DFT results

DFT (r2SCAN) run on HfBe5 (P6/mmm, hexagonal) finished: room-temperature resistivity = 27.1 μΩ cm
DFT-PBEsol run on Ga2Rh3Y (P6/mmm, hexagonal) (remark: doubtful) finished: density of states N(E) averaged over approximately E_F ± 0.2 eV = 0.596 states/eV per atom
SCAN+rVV10 run on ZrBi2SrO6 (R-3, rhombohedral) finished: V/N = 16.1 Å³ per atom
HISS run on Hf2NbTa3C6 (P3m1, trigonal) finished: density of states N(E) averaged over approximately E_F ± 0.4 eV = 0.218 states/eV per atom
DFT-PBEsol run on Nb2NaLiS6 (Pmm2, orthorhombic) (remark: doubtful: the gap is so narrow that the bands may be inverted) finished: hole eff. mass (directional harmonic avg.) = 0.999 m_0
hybrid DFT (HSE06) run on AlAg2BO4 (I-4, tetragonal) finished: effective mass of electrons = 0.40 m_0
DFT (LDA) run on InCu2Co (P4/mmm, tetragonal), lattice fixed to that of PdCu2In finished: density of states N(E) averaged over approximately E_F ± 0.2 eV = 0.695 states/eV per atom, avg. Fermi velocity v_F = 2.827 10⁵ m/s, electron spin polarization in an energy window around E_F = -16.75 %, largest local magnetic moment (spin contribution) = 0.137 μB
optPBE-vdW run on MgPtCuTl (F-43m) finished: density of states N(E) averaged over approximately E_F ± 0.2 eV = 0.327 states/eV per atom, avg. Fermi velocity v_F = 10.23 10⁵ m/s, elastic tensor component C11 = 90.28 GPa, elastic tensor component C12 = 94.22 GPa, elastic tensor component C44 = 37.13 GPa